Simulation summary

Ti2InS(11-20) (space group No. 160), 10.0 Å film by PET-OMAD-S (machine-learned potential) => surface energy per unit area 1.4 J/m^2
TaW3Mo8(001) (space group No. 71), 14.2 Å film by HSE (remark: doubtful: it includes the strain energy of another functional's geometry) => surface energy per unit area 3.8 J/m^2
SrPtIn(10-10) (space group No. 189), 13.1 Å film by SOGGA (remark: doubtful: it includes the strain energy of another functional's geometry) => surface energy per unit area 0.9 J/m^2
In6P5As(100) (space group No. 5), 12.5 Å film by r²SCAN => surface energy per unit area 0.7 J/m^2
gamma-SrRh2As2(101), 19.1 Å film by HISS (remark: doubtful: it includes the strain energy of another functional's geometry) => surface energy per unit area 0.8 J/m^2
MgHfBi(100) (space group No. 129), 10.8 Å film by PET-OMat-S (machine-learned potential) => surface energy per unit area 1.0 J/m^2
AgZn2Ga(11-20) (space group No. 160), 8.7 Å film by TM (remark: doubtful: it includes the strain energy of another functional's geometry) => surface energy per unit area 1.1 J/m^2
MgNi2In4(11-20) (space group No. 166), 10.7 Å film by r2SCAN+rVV10 => surface energy per unit area 1.1 J/m^2
K2LiGaAs2(110) (space group No. 64), 14.4 Å film by r2SCAN+rVV10+SOC => surface energy per unit area 0.6 J/m^2
Cu2HfSSe2 (space group C2/m), (001) surface, 19.9 Å film by PET-MAD-S 1.6+D3(BJ) (machine-learned potential) => surface energy per unit area 0.6 J/m^2
V3Mo3Sb2(10-10) (space group No. 155), 6.1 Å film by r2SCAN+SOC (remark: doubtful: it includes the strain energy of another functional's geometry) => surface energy per unit area 2.1 J/m^2
Hf2N2O(010) (space group No. 11), 6.8 Å film by GGA-PBEsol => surface energy per unit area 1.7 J/m^2
Ir5Rh4Co(110) (space group No. 123), 7.6 Å film by PET-OMat-S (machine-learned potential) => surface energy per unit area 2.7 J/m^2
YZrZn2(110) (space group No. 123), 4.8 Å film by GGA-PBEsol => surface energy per unit area 1.5 J/m^2
PbSn5Se6(010) (space group No. 12), 12.7 Å film by HSEsol+SOC (remark: doubtful: it includes the strain energy of another functional's geometry) => surface energy per unit area 0.3 J/m^2
La2Sb(001) (space group No. 62), 21.0 Å film by r2SCAN+SOC (remark: doubtful: it includes the strain energy of another functional's geometry) => surface energy per unit area 0.8 J/m^2
Ni4Zn3Ge(100) (space group No. 139), 7.7 Å film by r²SCAN => surface energy per unit area 1.5 J/m^2
MnCo5Ga6 (space group Immm), (001) surface, 12.0 Å film by r2SCAN+rVV10 (remark: doubtful: it includes the strain energy of another functional's geometry) => surface energy per unit area 1.7 J/m^2
RbBS2(10-10) (space group No. 167), 7.6 Å film by r2SCAN+D3(BJ)+SOC (remark: doubtful: it includes the strain energy of another functional's geometry) => surface energy per unit area 0.3 J/m^2
HgZn2S2Te (space group Imm2), (100) surface, 8.0 Å film by PET-MAD-S 1.6 (machine-learned potential) => surface energy per unit area 0.3 J/m^2
Cd2Zn3S2Se3(100) (space group No. 44), 8.0 Å film by r²SCAN => surface energy per unit area 0.4 J/m^2
NbW2Mo(010) (space group No. 71), 4.5 Å film by r²SCAN => surface energy per unit area 3.1 J/m^2
RhPt(110) (space group No. 141), 5.4 Å film by HSE12s (remark: doubtful: it includes the strain energy of another functional's geometry) => surface energy per unit area 2.4 J/m^2
CePtIn(10-10) (space group No. 189), 6.5 Å film by GGA-PBEsol => surface energy per unit area 1.5 J/m^2